First-principles data

Formula	Space group	System	Functional	Result
MgScRhZn(110)	F-43m	d<sub>slab</sub> = 6.8 Å	DFT (r2SCAN)	nearest-neighbor distance averaged over all atoms 2.690 Å; separation of the film's two opposite outermost atomic planes 4.687 Å; separation of the closest pair of atoms 2.549 Å
Hf<sub>2</sub>AlB<sub>6</sub>	-	thin (10-10)-oriented layer, ~9 Å thick ({11-20} of the parent hexagonal lattice), outermost Hf replaced by Ti	DFT-PBEsol	nearest-neighbor distance averaged over all atoms 1.939 Å; thickness d from the bottommost to the topmost atom 7.521 Å; distance from a substituted site to the nearest host atom in the film 2.379 Å
MgY5Sc4	P4/mmm	(110) surface, 4.9 Å film	DFT-PBEsol	nearest-neighbor distance averaged over all atoms 3.105 Å; separation of the film's two opposite outermost atomic planes 2.500 Å; separation of the closest pair of atoms 3.044 Å
BaBiS2F	P4/nmm	(100) surface, 8.4 Å film	hybrid DFT (HSE06)	nearest-neighbor distance averaged over all atoms 2.529 Å; separation of the film's two opposite outermost atomic planes 6.798 Å; separation of the closest pair of atoms 2.394 Å
BaAu<sub>3</sub>Bi<sub>3</sub>(0001)	P6<sub>3</sub>/m	d<sub>slab</sub> = 4.8 Å	DFT-PBEsol	nearest-neighbor distance averaged over all atoms 2.877 Å; separation of the film's two opposite outermost atomic planes 3.897 Å; separation of the closest pair of atoms 2.818 Å
Sr<sub>2</sub>ZrTiO<sub>6</sub>(100)	I4/m	d<sub>slab</sub> = 11.2 Å	DFT (r2SCAN)	nearest-neighbor distance averaged over all atoms 2.054 Å; separation of the film's two opposite outermost atomic planes 10.49 Å; separation of the closest pair of atoms 1.768 Å
Sc<sub>6</sub>Ir<sub>5</sub>Pt(010)	Cmmm	d<sub>slab</sub> = 19.9 Å	DFT (r2SCAN)	nearest-neighbor distance averaged over all atoms 2.753 Å; separation of the film's two opposite outermost atomic planes 18.08 Å; separation of the closest pair of atoms 2.647 Å
AuGa(10-10)	P6<sub>3</sub>/mmc	d<sub>slab</sub> = 10.0 Å	DFT (r2SCAN)	nearest-neighbor distance averaged over all atoms 2.605 Å; separation of the film's two opposite outermost atomic planes 8.377 Å; separation of the closest pair of atoms 2.575 Å
Zr<sub>3</sub>PtPd<sub>2</sub>Al<sub>3</sub>(10-10)	P-62m	d<sub>slab</sub> = 6.0 Å	DFT (r2SCAN)	nearest-neighbor distance averaged over all atoms 2.611 Å; separation of the film's two opposite outermost atomic planes 4.517 Å; separation of the closest pair of atoms 2.533 Å
BeZn<sub>2</sub>S<sub>3</sub>(010)	Imm2	d<sub>slab</sub> = 5.5 Å	hybrid DFT (HSE06)	nearest-neighbor distance averaged over all atoms 2.174 Å; separation of the film's two opposite outermost atomic planes 3.676 Å; separation of the closest pair of atoms 2.117 Å
HfPd5Cu2	I4/mmm	(100) surface, 4.0 Å film	DFT (r2SCAN)	nearest-neighbor distance averaged over all atoms 2.556 Å; separation of the film's two opposite outermost atomic planes 2.360 Å; separation of the closest pair of atoms 2.518 Å
MgZr<sub>4</sub>Zn(110)	P4/mmm	d<sub>slab</sub> = 8.9 Å	DFT-PBEsol	nearest-neighbor distance averaged over all atoms 2.923 Å; separation of the film's two opposite outermost atomic planes 6.790 Å; separation of the closest pair of atoms 2.832 Å